Computed values

PBE gives a (010)-oriented surface of monoclinic Ga3Al2P5 (#8) (3.8 Å thick) (remark: doubtful: it includes the strain energy of another functional's geometry) a surface energy of 0.64 J/m2.